Computed values

P63/mmc MoS2(0001) on Fm-3m PbF2(111) | r²SCAN+rVV10 with HSE06 band edges | band offset VBM(MoS2) − VBM(PbF2) 1.78 eV | band offset CBM(MoS2) − CBM(PbF2) -2.20 eV
Ge(100) [Fd-3m]/RbCl(100) [Fm-3m] heterointerface | r²SCAN+rVV10 with HSE06 band edges | band offset VBM(Ge) − VBM(RbCl) 3.68 eV | band offset CBM(Ge) − CBM(RbCl) -1.95 eV
ZrO2(100) [Pca2_1]/ScAlN2(010) [Pmc2_1] [wurtzite (10-10)] heterointerface | r²SCAN+rVV10 with HSE06 band edges | band offset VBM(ZrO2) − VBM(ScAlN2) -2.22 eV | band offset CBM(ZrO2) − CBM(ScAlN2) -0.933 eV
I41/amd ScPO4(110) on P21/c ZrO2(110) | r²SCAN+rVV10 with HSE06 band edges | band offset VBM(ScPO4) − VBM(ZrO2) -0.877 eV | band offset CBM(ScPO4) − CBM(ZrO2) 0.630 eV
Pm-3m RbHgF3(110) on Pm-3m LaAlO3(110), fit 2 | r²SCAN+rVV10 with HSE06 band edges | band offset VBM(RbHgF3) − VBM(LaAlO3) -1.38 eV | band offset CBM(RbHgF3) − CBM(LaAlO3) -4.03 eV
I-42d CdSnP2(110) on P3221 SiO2(01-11) | r²SCAN+rVV10 with HSE06 band edges | band offset VBM(CdSnP2) − VBM(SiO2) 3.61 eV | band offset CBM(CdSnP2) − CBM(SiO2) -3.06 eV
TiO2(110) [P4_2/mnm]/ZrSiO4(100) [I4_1/amd] heterointerface | r²SCAN+rVV10 with HSE06 band edges | band offset VBM(TiO2) − VBM(ZrSiO4) 1.35 eV | band offset CBM(TiO2) − CBM(ZrSiO4) -1.76 eV
AgScO2(0001) [R-3m]/BN(0001) [P6_3/mmc] heterointerface | r²SCAN+rVV10 with HSE06 band edges | band offset VBM(AgScO2) − VBM(BN) 2.39 eV | band offset CBM(AgScO2) − CBM(BN) 0.397 eV
Ge(100) [Fd-3m]/CuScO2(11-20) [P6_3/mmc] heterointerface | r²SCAN+rVV10 with HSE06 band edges | band offset VBM(Ge) − VBM(CuScO2) 1.69 eV | band offset CBM(Ge) − CBM(CuScO2) -1.29 eV
InGaO3(0001) [P6_3/mmc]/SiS2(100) [Ibam] heterointerface | r²SCAN+rVV10 with HSE06 band edges | band offset VBM(InGaO3) − VBM(SiS2) -3.12 eV | band offset CBM(InGaO3) − CBM(SiS2) -3.70 eV
Ba2TiO4(10-1) [P2_1/c]/Si(110) [Fd-3m] heterointerface | r²SCAN+rVV10 with HSE06 band edges | band offset VBM(Ba2TiO4) − VBM(Si) -3.53 eV | band offset CBM(Ba2TiO4) − CBM(Si) 1.11 eV
Li3NbO4(100) [I-43m]/InP(100) [F-43m] heterointerface, fit 2 | r²SCAN+rVV10 with HSE06 band edges | band offset VBM(Li3NbO4) − VBM(InP) -3.16 eV | band offset CBM(Li3NbO4) − CBM(InP) 0.940 eV